{"formula": "Na₃SSe₂", "sg": "P6̄2m", "xc": "r²SCAN+rVV10", "heat of formation [eV atom⁻¹]": -0.98}
{"formula": "Sr₂AmTiO₆ (strontium americium titanium oxide)", "sg": "P4/mmm", "xc": "HSE06 with independent particles", "HSE06 high-frequency dielectric constant in the independent-particle approximation": 4.38, "optical absorption coefficient at 193 nm (HSE06 bands) [per μm]": 62.16}
{"formula": "Li₂TiCl₆ (lithium titanium chloride)", "sg": "P3̄1m", "xc": "r²SCAN+rVV10", "splitting between the lowest and next conduction bands at the conduction band minimum [eV]": 0.15, "smallest energy separation to the next band among states near the valence band maximum [eV]": 0.07, "hole effective mass in the lightest direction [m_e]": 0.65, "hole effective mass in the heaviest direction [m_e]": 5.35, "energy separation between the VBM and the opposite-spin valence band edge [eV]": 0.00, "energy separation between the highest and second-highest valence bands at the VBM k-point [eV]": 0.18}
{"formula": "hexagonal perovskite Ba₅O₁₅Ta₄", "case": "temperature: 300", "xc": "Boltzmann equation in PET-MAD, on a structure that the potential relaxed and DFT didn't", "average lattice thermal conductivity at room temperature from the Boltzmann transport equation with a machine-learned potential [W/m·K]": 3.60, "lattice thermal conductivity along the most conductive direction at room temperature from the Boltzmann transport equation with a machine-learned potential [W/m·K]": 4.25, "LTC in the most thermally resistive direction at room temperature from the phonon Boltzmann equation with MLIP force constants [W/m·K]": 2.31, "κL,max/κL,min at room temperature (MLIP, BTE)": 1.84, "directionally averaged lattice thermal conductivity κL of the isotopically pure crystal at room temperature from the phonon BTE with an ML potential [W/m·K]": 3.70, "average phonon broadening relative to mode frequency at room temperature from the BTE with a machine-learning force field [%]": 1.88}
{"formula": "Ba2MnCd2As2O2", "sg": "I4/mmm", "case": "(114) surface", "xc": "r2SCAN", "surface energy σ [J m⁻²]": 0.64}
{"formula": "Sr₂BiVO₆ (strontium bismuth vanadium oxide)", "sg": "Cmc2₁", "xc": "Meep, on r²SCAN with the gap of HSE06", "polarization contrast ratio of the wire grid at a wavelength of 248 nm [dB]": 4.4, "optical transmittance of the wire grid at a wavelength of 248 nm [%]": 86}
{"formula": "KB₆ (potassium boride)", "sg": "Pm3̄m", "xc": "r2SCAN", "heat of formation [eV atom⁻¹]": -0.08}
{"formula": "CuZn₂AlSe₄ (copper zinc aluminum selenide)", "sg": "I4̄2m", "xc": "r²SCAN+rVV10", "largest principal value of the r2SCAN BTE lattice thermal conductivity tensor at room temperature [W/m·K]": 9.79}
{"formula": "orthorhombic BiO₄Ta", "case": "temperature: 600, bands: hse06, doping: 19", "xc": "Boltzmann transport at a constant relaxation time (r²SCAN's bands fitted to HSE06's, with spin-orbit coupling)", "p-type Seebeck coefficient S (10¹⁹ cm⁻³, 600 K, CRTA) [uV/K]": 583, "transport effective mass at a hole density of 10¹⁹ cm⁻³ and 600 K [m_e]": 3.20, "Nv*K* (p-type, 10¹⁹ cm⁻³, 600 K)": 1.7, "power factor S²σ at optimal hole doping at 600 K for a relaxation time of 10 fs [μW/(cm K²)]": 31.5, "maximum p-type power factor along the best axis at 600 K (τ = 10 fs) [μW/(cm K²)]": 39.4, "thermoelectric power factor (PF) anisotropy ratio, best/worst axis, with hole doping optimised for the best axis (T = 600 K)": 1.5}
{"formula": "CaHo₆Se₈ (calcium holmium selenide)", "sg": "Fm3̄m", "xc": "r2SCAN", "modulus of rigidity (G) [GPa]": 46, "elastic modulus (E) [GPa]": 115}
{"formula": "Sr-Pt-Cd compound SrPt₂Cd₄", "sg": "P4₂/mnm", "case": "(110) surface plane", "xc": "r²SCAN+rVV10", "surface energy σ [J m⁻²]": 1.11}
{"formula": "ThTi₂O₆ (thorium titanium oxide)", "sg": "C2/c", "case": "temperature: 300, mass of: Th, mass: 47.9", "xc": "Boltzmann equation in r²SCAN, with Th's mass set to 47.9", "average lattice thermal conductivity at room temperature (BTE, r2SCAN) with the atomic mass of one element changed [W/m·K]": 4.70, "r2SCAN Boltzmann-transport lattice thermal conductivity κl along the best-conducting direction at room temperature after mass substitution on one element [W/m·K]": 6.16, "lattice thermal conductivity along the least conductive direction at room temperature (BTE, r2SCAN, one element's atomic mass modified) [W/m·K]": 3.65, "ratio of maximum to minimum directional lattice thermal conductivity at room temperature from the Boltzmann transport equation with r2SCAN and an altered atomic mass for one element": 1.69, "r2SCAN BTE isotope-pure κph at room temperature, averaged over directions, with one element assigned a different mass [W/m·K]": 4.71, "mean fractional linewidth ⟨Γ/ω⟩ at room temperature from the phonon BTE (r2SCAN, one element assigned a different mass) [%]": 2.97}
{"formula": "beta-Li₂O₄S", "sg": "P2₁/c", "xc": "DD-r²SCANH", "calculated band gap [eV]": 11.24}
{"formula": "La-Co-Sn compound La₆CoSn₂", "sg": "Amm2", "xc": "r2SCAN", "calculated density [g/cm3]": 6.65, "formation energy with respect to competing phases [meV/atom]": 42, "E_coh per atom [eV atom⁻¹]": 4.36, "D(EF) [per eV per atom]": 0.85}
{"formula": "Nd-Zn compound Nd₆Zn₅", "sg": "Immm", "xc": "r²SCAN, from the optical spectrum", "ħω_p (Drude) [eV]": 2.89}
{"formula": "Nd2Fe15Co2", "sg": "R-3m", "xc": "r2SCAN", "remark": "4f moments left out", "total magnetic moment per atom [μB per atom]": 2.21}
{"formula": "Cs₂Cd₃Te₄ (cesium cadmium telluride)", "sg": "Ibam", "case": "(001) surface plane", "xc": "r²SCAN+rVV10", "valence band maximum below the vacuum level [eV]": 3.09}
{"formula": "CdZn₂O₃ (cadmium zinc oxide)", "sg": "Cc", "xc": "r²SCAN+rVV10", "calculated density [g/cm3]": 6.21, "formation energy with respect to competing phases [meV/atom]": 57, "E_coh per atom [eV atom⁻¹]": 3.70}
{"formula": "O₄Y₂", "sg": "P3̄m1", "case": "temperature: 600, bands: hse06, doping: 21", "xc": "r²SCAN's bands fitted to HSE06's (with spin-orbit coupling)", "HSE06+SOC band gap of the bands used (negative for band overlap) [eV]": 4.77}
{"formula": "ordered Cd₀.₅Zn₀.₅Te", "sg": "I4̄2d", "xc": "PBEsol, with HSE06's band energies", "hole weighted mobility μw (mobility × DOS mass^(3/2)) [cm²/(V s)]": 66, "hole mobility perpendicular to the c axis in a tetragonal, trigonal or hexagonal crystal [cm²/(V s)]": 120}
{"formula": "FGe₄Na₅Nd₄O₁₆", "sg": "I4̄", "xc": "r²SCAN+rVV10", "remark": "4f levels left out", "calculated band gap [eV]": 4.57}
{"formula": "YZnPO", "sg": "R-3m", "xc": "an optimally tuned hybrid (PBE-based)", "SR exact-exchange weight from optimal tuning [%]": 21.9, "Wannier spread Ω of the orbital used for tuning [Å²]": 3.91}
{"formula": "Ti-Co-Al compound Ti₂CoAl₈", "sg": "P4/mmm", "case": "(001) surface plane, no spin", "xc": "r2SCAN", "surface energy σ [J m⁻²]": 1.63}
{"formula": "Ca₂MnTiO₅ (calcium manganese titanium oxide)", "sg": "Ima2", "xc": "r²SCAN+U", "largest site-resolved magnetic moment [μB]": 3.98, "volume magnetization μ0M [T]": 0.00, "energy advantage of parallel spin alignment over the best alternative arrangement [meV per magnetic atom]": -28}
{"formula": "Sr-In-Sn compound Sr₃In₈Sn₃", "sg": "Immm", "xc": "r²SCAN+rVV10", "heat of formation [eV atom⁻¹]": -0.40}
{"formula": "Ag2ZrTeO6", "sg": "R-3", "xc": "a learned potential, quasi-harmonic to first order, on a structure that the potential relaxed and DFT didn't", "MLIP-predicted CLTE at room temperature, averaged over the three axes [×10⁻⁶ K⁻¹]": 7.8, "mean αL (ML potential, 300–1000 K) [×10⁻⁶ K⁻¹]": 9.0, "thermodynamic Grüneisen parameter at room temperature computed with a machine-learned interatomic potential": 1.57, "αV KT (300 K, ML potential) [MPa/K]": 4.26, "a-axis CTE at room temperature (MLIP) [×10⁻⁶ K⁻¹]": 8.5, "αb (300 K, MLIP) [×10⁻⁶ K⁻¹]": 8.5}
{"formula": "AsCuHfSi", "sg": "P4/nmm", "xc": "PBEsol", "heat of formation [eV atom⁻¹]": -0.60}
{"formula": "Rh-Cu compound Rh₃Cu", "sg": "I4/mmm", "xc": "isotropic Eliashberg theory in r²SCAN", "superconducting critical temperature Tc (isotropic Migdal–Eliashberg, r2SCAN, with any spin–orbit coupling correction) [K]": 0.1}
{"formula": "LiGe3SbTe5", "sg": "R3m", "case": "temperature: 600, bands: hse06, carriers: holes, doping: 19", "xc": "phonons at Γ and the response to a field (r²SCAN+rVV10)", "DC dielectric constant specified in the AMSET settings": 191.9, "effective PO phonon energy ħω_PO [meV]": 21}
{"formula": "CuCd2GaTe4", "sg": "I-4", "xc": "r2SCAN", "heat of formation [eV atom⁻¹]": -0.45}
{"formula": "NaSmS₂ (sodium samarium sulfide)", "sg": "R3̄m", "xc": "r2SCAN", "r2SCAN high-frequency relative permittivity": 4.90}
{"formula": "Sc-Mg-Ru compound Sc₃MgRu₄", "sg": "Im3̄m", "case": "spin-orbit: if heavy", "xc": "r2SCAN", "r2SCAN square-wire resistivity ρ (w = 8 nm, T = 300 K, any SOC correction included) [micro-ohm cm]": 23.4}